First-principles data

| Crystal | Symmetry | Theory | Remark | Maximum zone-center phonon frequency (no LO-TO splitting) [1/cm] |
|---|---|---|---|---|
| BiCaBaF | #129 | HSE06 | without LO-TO splitting | 221 |